Simulation summary

| Formula | Symmetry | Functional | Result |
|---|---|---|---|
| SrPtGa2 | Cmcm | r2SCAN | distance between the nearest platinum and gallium atoms 2.51 angstrom; distance between the nearest strontium and gallium atoms 3.35 angstrom |
| AlNb₃Ti₄ | P4/mmm, tetragonal | r2SCAN | hyperbolic bandwidth 0.00 eV; ⟨ε_2^inter⟩ (800–2500 nm) 68 |
| Sr2RuIrIn4 | Amm2 | r2SCAN | reflectance at a wavelength of 450 nm 45 %; reflectance at a wavelength of 550 nm 52 %; reflectance at a wavelength of 633 nm 55 %; reflectance at a wavelength of 650 nm 55 % |
| NaTl2InI6 | R3 | r2SCAN+rVV10 | size of the In NMR quadrupolar coupling C_Q 6.97 MHz; highest ν_NQR(In) 1.16 MHz |
| Ga₃PdY₄ | Pmm2, orthorhombic | r2SCAN | Y 4d projected DOS at the Fermi level (states/eV per Y atom) 0.90; Pd 4d projected DOS at the Fermi level (states/eV per Pd atom) 0.18; Ga 4s projected DOS at the Fermi level (states/eV per Ga atom) 0.014; Ga 4p projected DOS at the Fermi level (states/eV per Ga atom) 0.53 |
| PdCe₃S₆ | Cmc2₁, orthorhombic | r2SCAN | volume per atom 23.2 A^3/atom |
| CaSr₂SbN | P4/mmm, tetragonal | r2SCAN+rVV10 | average Bader volume of Sr 19.6 Å³; average Bader volume of Ca 15.3 Å³; average Bader volume of Sb 54.6 Å³; average Bader volume of N 20.6 Å³ |
| In₃Au₂CuY₂Ca | Amm2, orthorhombic | r2SCAN | optical dielectric constant (real part, 633 nm) -7.0; imaginary part of the dielectric function at 633 nm 21 |
| C₁₀H₅BrO₃ | P1̄, triclinic | r2SCAN+rVV10 | average Bader charge of C 0.29 e; average Bader charge of H 0.13 e; average Bader charge of O -1.19 e; average Bader charge of Br -0.02 e |
| Zn₃Fe | P6₃/mmc, hexagonal | r2SCAN | volume per atom 13.1 A^3/atom |
| Pt₂RhMn | P4/mmm, tetragonal | r2SCAN | optical dielectric constant (real part, 633 nm) -7.7; imaginary part of the dielectric function at 633 nm 25 |
| terbium trialuminide | R3̄m, rhombohedral | r2SCAN | unscreened intraband plasma energy 4.21 eV; minimum Drude plasma frequency over polarization directions 4.12 eV; lowest-energy plasmon 14.92 eV; solar absorptance α_s (opaque) 39 %; VLT (10 nm film) 15 %; hyperbolic bandwidth 0.00 eV |